DFT results

1. Rh2 Si1 Ti1 (space group I4/mmm): r2SCAN+SOC density of states within about 0.4 eV of the Fermi energy 0.462 states/eV per atom